{"compound": "rock salt silver(I) chloride(001)", "system": "14.0 Å thick film", "method": "GGA-PBEsol", "calculated band gap [eV]": 0.87, "measured": "bulk AgCl (Fm-3m): band gap = 3.2 eV (298 K)"}